Within DFT (r2SCAN), the Mössbauer signal from 193Ir nuclei in InIr2Mg2 in P4/mbm is found to have an iridium isomer shift referenced to metallic iridium of 0.25 mm/s.
Na6SeO6 in R-3 was studied in DFT (r2SCAN), where its first-neighbor distance r(Se–O) equals 1.85 Å and its first-neighbor distance r(Na–O) equals 2.24 Å.
Hf2Pt5Rh in Pbam was studied in DFT (r2SCAN), where its ħω_p equals 3.33 eV, its root mean square (RMS) electron velocity on the Fermi surface equals 3.85 ×10⁵ m/s, its ρ0λ product equals 20.9 ×10⁻¹⁶ Ω m², its lowest free-carrier plasma energy equals 3.25 eV, its highest plasma frequency ωp in any direction equals 3.45 eV and its ρ × λ (best axis) equals 19.8 ×10⁻¹⁶ Ω m².
Within r²SCAN+U, AlNa2NiO4 in P2/m is found to have a total magnetic moment per atom of 0.12 μB per atom.
C2SSc4Sn in P-6m2 was studied in DFT (r2SCAN), where its enthalpy of formation equals -1.16 eV per atom.
Cl6Cs2LiV in P-3m1 was studied in hybrid DFT (HSE06), where its calculated minimum direct band gap equals 3.16 eV.
Ag2NaS4Sb in I-42m was studied in r²SCAN+rVV10, where its average Bader volume of Na equals 10.7 Å³, its average Bader volume of Ag equals 22.9 Å³, its average Bader volume of Sb equals 19.1 Å³ and its average Bader volume of S equals 30.7 Å³.
Within DFT (r2SCAN), AgGaIrLa2 in P21/m is found to have a CIELAB lightness L* of 78, a CIELAB red-green coordinate a* of -1, a CIE 1976 b* coordinate of 6 and a chroma in the CIE L*a*b* colour space of 6.
Within r²SCAN+rVV10, Li3DyEr2Te6 in C2/m is found to have an enthalpy of formation of -1.51 eV per atom.
Within DFT (r2SCAN), IrSnZr in F-43m is found to have a number of 5p electrons per tin atom in filled states of 2.9 and an occupied Sn 5p band center relative to the Fermi level of -2.60 eV.
Within DFT (r2SCAN), Cu2Dy2In in P4/mbm is found to have an ε2^inter(3 eV) of 12 and an ε2^inter(5 eV) of 5.9.
Within DFT (r2SCAN), AgGdMg in P-62m is found to have a cell volume per atom of 23.9 A^3/atom.
Ba5S6Sc in C2/m was studied in r²SCAN+rVV10, where its Re(ε) at 633 nm equals 3.8 and its absorptive part ε2 of the complex permittivity for 633 nm light equals 0.27.
MgZrTi2C in P4/mmm was studied in DFT (r2SCAN), where its magnitude of CQ(Zr) equals 85.1 MHz, its Zr NQR frequency ν_NQR (highest line) equals 25.5 MHz, its electric field gradient (EFG) Vzz at titanium nuclei equals -11.4 ×10²¹ V/m², its electric field gradient asymmetry η at the titanium nucleus equals 0.04, its magnitude of CQ(Ti) equals 68.0 MHz and its Ti NQR frequency ν_NQR (highest line) equals 14.6 MHz.
Within DFT (r2SCAN), silver tetrafluoroborate in Cmcm is found to have an electron effective mass of 0.65 m0.
Within DFT (r2SCAN), CoFe3W2 in P63/mmc is found to have an average W Bader charge of 0.27 e, an average Fe Bader charge of -0.06 e and an average Co Bader charge of -0.37 e.